- monoclinic CeI2Br (#11): r²SCAN+U valence band edge splitting ΔE$_{v}$ between spin channels 0.01 eV, width of the fully spin-polarized energy window above the CBM 0.87 eV